{"formula": "ZnInGaO4", "sg": "R3m", "case": "As atom occupying a Ga lattice site (As_Ga), ordered model, charge +2", "xc": "PBEsol (partly with r2SCAN force constants) + T-matrix", "remark": "not checked against measurements; the defect's scattering is probably a little low; a charged defect's resonance can depend on the cell's size; the real, disordered material conducts heat much less well", "frequency of the lowest phonon-scattering resonance, sharp or broad, determined from scattering phase shifts [THz]": 4.8}
{"formula": "3C-SiC", "sg": "F-43m", "case": "In on C's site, charge +1, 2 unpaired electrons", "xc": "PBEsol (partly with r2SCAN force constants) + T-matrix", "remark": "not checked against measurements; the defect's scattering is probably a little low; a charged defect's resonance can depend on the cell's size; leaves out scattering by the defect's spin or reorientation; rough, as its electronic state depends on the k-points", "frequency of the lowest phonon-scattering resonance, sharp or broad, determined from scattering phase shifts [THz]": 2.6}